TiCo₂Al₃(1 1 0) (space group #123), 7.9 Å thick
functional: GGA-PBEsol
vacuum work function: 4.56 eV

Sr₆Sb₃O₂, (101) slab, ≈15-Å-thick layer with the outermost O substituted by S, indices in the ordered crystal's lattice basis
functional: GGA-PBEsol
vacuum work function: 3.45 eV

Mg₃Ni₂In₂ (space group #166)
functional: HSE06
D(E) averaged from about 0.4 eV below to about 0.4 eV above EF: 0.269 states/eV per atom

Zr2Ti3C5 (space group Immm), (010) surface, 8.9 Å film
functional: PET-OMAD-S (machine-learned potential)
surface energy: 1.79 J m-2

Cd₄Zn₄S₅Te₃ (space group #156), S-site Cl (site 5 of 5), substitution level 1/15
functional: GGA-PBEsol
substitutional energy: 0.61 eV

Cu₂GeSe₃ (space group #157), Ge-site Bi, substitution level 1/6
functional: vdW-DF
remark: doubtful: it includes the strain energy of another functional's geometry
substitutional energy: -0.37 eV

Cu₄ZnHgGe₂Se₆Te₂ (space group #38)
functional: r²SCAN
average distance between Zn and its 4 nearest neighbours: 2.555 Å

MgIn₂Te₄ (space group #40)
functional: PET-OMAD-S (machine-learned potential)
V/N: 34.4 Å^3/atom

TaMoReS6 (space group Cm), sheet, 1 layer
functional: rev-vdW-DF2
ΔHf: -0.95 eV atom⁻¹

AuAsTe (space group P-1), neutral Ar interstitial, 30-atom cell
functional: BEEF-vdW
D(E) averaged from about 0.4 eV below to about 0.4 eV above EF: 0.349 states/eV per atom

Y₂WO₆ (space group #136), Y-site Sr, substitution level 1/8
functional: r²SCAN
a-axis length: 4.999 Å
c-axis lattice parameter: 9.990 Å
average bond length at the dopant site (6 nearest neighbors): 2.415 Å
change in average atomic volume: 2.198 %

Mg2GeO4 (space group Fddd), neutral Ge vacancy, 28-atom cell
functional: DD-r²SCANH
theoretical energy of the lowest unoccupied state relative to the highest occupied state: 4.135 eV
net magnetic moment of the simulation cell (spin only): 4 Bohr magnetons
maximum site-projected spin moment: 0.897 Bohr magnetons

NbTi₂Sn₂S₁₀ (space group #12)
functional: rVV10
D(E) averaged from about 0.4 eV below to about 0.4 eV above EF: 0.266 states/eV per atom
VRH shear modulus G: 22.55 GPa
Young's modulus (Voigt–Reuss–Hill average): 56.59 GPa
Poisson's ratio (Voigt–Reuss–Hill average): 0.255

Sc5In2AlN8 (space group C222), neutral Sc vacancy (site 4 of 4), 48-atom cell, from the pure elements
functional: GGA-PBEsol
defect formation energy: 9.06 eV

Sc3In3Ga2N8 (space group C2/m), neutral In vacancy (site 2 of 2), 48-atom cell, from the pure elements
functional: r²SCAN+D3(BJ)-ATM
defect formation energy: 4.56 eV

Ag2Al (space group P21/m), (010) surface, 8.9 Å film
functional: r²SCAN
theoretical band gap: 0.00 eV

Pd₄Au₃Al (space group #139), neutral Au on the Al site, 32-site supercell
functional: HSE06
D(E) averaged from about 0.4 eV below to about 0.4 eV above EF: 0.244 states/eV per atom

PtNiCu2 (space group I-4m2)
functional: r²SCAN
remark: doubtful: a missing or small moment may come from starting with too little spin, or none
D(E) averaged from about 0.4 eV below to about 0.4 eV above EF: 1.123 states/eV per atom

Au₅Al (space group #189)
functional: EAM (force field)
incompressibility: 143 GPa

tetragonal SrNbO₃, neutral interstitial O, 30-site supercell
functional: GGA-PBEsol
D(E) averaged from about 0.4 eV below to about 0.4 eV above EF: 0.226 states/eV per atom

Zr4C3O (space group Cmmm)
functional: HSE06
ΘD (elastic): 708.0 K

PtPd₃Ni₄(1 0 0) (space group #139), 5.7 Å thick
functional: r²SCAN
theoretical band gap: 0.00 eV

FeRh4ZnIn2 (space group P4/mmm)
functional: GGA-PBEsol
ΔHf: -0.32 eV atom⁻¹

rutile SnO₂(1 0 1) (space group #136), 5.3 Å thick
functional: r²SCAN
ionization potential (IP): 7.59 eV
experimental value: SnO2 (P42/mnm): ionisation energy 7.9 eV (valence band maximum relative to vacuum)